DFT results

Calculations on the (0001) facet of hexagonal GaAl<sub>3</sub>B<sub>5</sub> [P-6m2] with r²SCAN yield a vacuum work function of 4.24 eV.

With LDA, we obtain for the (10-14) facet of rhombohedral ordered ScSe<sub>0.5</sub>S<sub>0.5</sub> [R-3m] a vacuum work function of 3.20 eV.